optB88-vdW run on Ti5SSe9 (P3m1), on the lattice of Hf5SSe9 (remark: doubtful: the gap is so narrow that the bands may be crossed or inverted) finished: calculated smallest direct gap = 0.073 eV